DFT results

1. zinc-blende gallium(III) phosphide: LDA arithmetic mean of the Voigt and Reuss shear moduli 53.08 GPa, VRH-averaged elastic modulus E 133.6 GPa, C11 141.7 GPa, C12 67.65 GPa, C44 67.60 GPa, νH 0.259 [expt.: shear modulus = 56.5 GPa, Young's modulus = 142 GPa, C11 = 141 GPa, C12 = 62 GPa (cubic), C44 = 70 GPa, Poisson's ratio = 0.31 (single crystal)]
2. ordered Al0.5Ga0.5P (P-4m2, tetragonal), 1:1 superlattice: MACE-MPA-0+D3(BJ) (machine-learned potential) arithmetic mean of the Voigt and Reuss shear moduli 42.23 GPa, VRH-averaged elastic modulus E 110.0 GPa, νH 0.303, Vickers hardness (empirical model) 6.377 GPa, polycrystalline longitudinal sound velocity 6.771 km s⁻¹, isotropic aggregate VS 3.601 km s⁻¹
3. HfNbVTiSi8 (Amm2, orthorhombic), 2:2 superlattice: SevenNet-l3i5 (machine-learned potential) arithmetic mean of the Voigt and Reuss shear moduli 60.95 GPa, VRH-averaged elastic modulus E 162.0 GPa